Simulation summary

r2SCAN gives a (221)-oriented surface of cubic ScRh₃B in Pm-3m, no. 221 an E_vac − EF of 4.4 eV.
RPBE gives AcMg4Pd2 in P42/mnm an adsorption energy of atomic hydrogen at the GGA-RPBE level of -0.48 eV, a *CO adsorption energy ΔE from RPBE of -0.786 eV and a RPBE adsorption energy difference ΔE_H − ΔE_CO of 0.31 eV.